We ran HSE06+D3 on BeSe (beryllium selenide) (R3m) and found that its formation enthalpy is -0.93 eV atom⁻¹.